Computed values

Al3Sc(111) in contact with Ti-ended 211 MAX-type Ti2SnC(0001)
functional: r²SCAN+rVV10
work of interfacial separation per unit area: 3.55 J m⁻²
work of adhesion Wad (at most 2γ_metal): 3.00 J m⁻²
wetting angle: 0 deg
interlayer distance at the interface: 2.44 Å

monolayer MoTe2 on As(01-12)
functional: r²SCAN+rVV10 with HSE06 band edges
remark: this method failed a lab check: a barrier's change between two contacts, against spectra
n-type Schottky barrier height: 0.673 eV
p-type Schottky barrier height: 0.703 eV

Li(110) on a ZrGe2(021) substrate
functional: r²SCAN+rVV10
interface separation energy: 1.81 J m⁻²
minimum interfacial distance: 2.51 Å
work function of Li minus that of ZrGe2: -1.55 eV

film of CdSiAs2(110) on orthorhombic perovskite BaTiO3(010)
functional: r²SCAN+rVV10 with HSE06 band edges
valence-band edge of CdSiAs2 above that of BaTiO3: 3.36 eV
conduction-band edge of CdSiAs2 above that of BaTiO3: 1.30 eV

Cu3Al(001) on a SrHCl(001) substrate
functional: r²SCAN+rVV10
remark: this method failed a lab check: work of separation
interface separation energy: 0.476 J m⁻²

TaIr3(110) on a GdScO3(100) substrate
functional: r²SCAN+rVV10
minimum interfacial distance: 1.94 Å
interface dipole (ID): 0.698 eV

CrN(100) on a GaAs(110) substrate
functional: r²SCAN+rVV10
interface separation energy: 0.730 J m⁻²
minimum interfacial distance: 2.57 Å
interface dipole (ID): -0.649 eV

CaO(100) on a CuGaTe2(110) substrate
functional: r²SCAN+rVV10
interface separation energy: 0.427 J m⁻²
minimum interfacial distance: 1.86 Å
interface dipole (ID): -1.44 eV

ZnSe/ZnS heterojunction grown on ZnS0.5Se0.5(001)
functional: HSE06 with spin–orbit coupling
conduction-band edge of ZnS above that of ZnSe: 0.194 eV
valence-band edge of ZnSe above that of ZnS: 0.661 eV
computed bandgap of ZnSe: 2.33 eV
computed bandgap of ZnS: 3.18 eV

Pnma BaCu2S2(001) on Fd-3m Si(100), fit 2
functional: r²SCAN+rVV10
minimum interfacial distance: 2.25 Å
interface dipole (ID): -0.542 eV

film of RuTe2(111) on SrAgP(0001)
functional: r²SCAN+rVV10 with HSE06 band edges
valence-band edge of RuTe2 above that of SrAgP: -0.880 eV
conduction-band edge of RuTe2 above that of SrAgP: -1.12 eV

ZnTe(110) on a TiPtGe(110) substrate, fit 2
functional: r²SCAN+rVV10
interface separation energy: 1.56 J m⁻²
minimum interfacial distance: 2.46 Å
interface dipole (ID): 0.0327 eV

R3m GeTe(11-20) on Ia-3 Lu2O3(110)
functional: r²SCAN+rVV10 with HSE06 band edges
valence-band edge of GeTe above that of Lu2O3: 3.24 eV
conduction-band edge of GeTe above that of Lu2O3: -1.77 eV

Ta4AlC3(0001) on a Lu2Si2O7(110) substrate
functional: r²SCAN+rVV10
remark: this method failed a lab check: work of separation
interface separation energy: 1.62 J m⁻²

WTe2(001) on an AlN(11-20) substrate, fit 3
functional: r²SCAN+rVV10
minimum interfacial distance: 3.02 Å
interface dipole (ID): -0.258 eV

RbMnF3(110) on a GaAs(110) substrate, fit 2
functional: r²SCAN+rVV10
interface separation energy: 0.824 J m⁻²
minimum interfacial distance: 2.03 Å
interface dipole (ID): -0.885 eV

Sr4Bi2O in I4mm
functional: r²SCAN+rVV10
average volume per atom: 31.3 Å³ per atom

film of RbYS2(10-14) on FeSi2(201)
functional: r²SCAN+rVV10 with HSE06 band edges
valence-band edge of RbYS2 above that of FeSi2: -1.69 eV
conduction-band edge of RbYS2 above that of FeSi2: -0.0897 eV

Pd(001) on BaO(001) (rock salt structure)
functional: r²SCAN+rVV10
interlayer distance at the interface: 2.48 Å

Pbca HfO2(011) on P4/ncc Sr3SiO5(110)
functional: r²SCAN+rVV10
interface separation energy: 1.96 J m⁻²
minimum interfacial distance: 1.87 Å
interface dipole (ID): 1.64 eV

film of Te(10-10) on CuGaS2(110)
functional: r²SCAN+rVV10 with HSE06 band edges
valence-band edge of Te above that of CuGaS2: 0.770 eV
conduction-band edge of Te above that of CuGaS2: -1.00 eV

ordered Ba0.5Ca0.5I2 in P2/c
functional: r²SCAN+rVV10
bulk modulus B0: 21 GPa

ZrSe2(0001) on an OsP2(010) substrate
functional: r²SCAN+rVV10
interface separation energy: 0.486 J m⁻²
minimum interfacial distance: 2.33 Å
interface dipole (ID): 0.321 eV

Ti4GeN3(20-23) surface in P63/mmc
functional: r2SCAN meta-GGA
surface energy: 1.89 J m⁻²